low-density a-InGaZnO4 model with ρ = 5.53 g·cm⁻³, O atom (bonded to 1 Ga and 2 Zn at 1.84 to 1.91 Å) (the higher in coupling of 2 such), defect-free, melt-quenched sample 3 by r²SCAN (remark: such values missed their lab check; a learned potential made the glass) => quadrupole coupling C_Q of ¹⁷O 5.06 MHz, field-gradient asymmetry η 0.42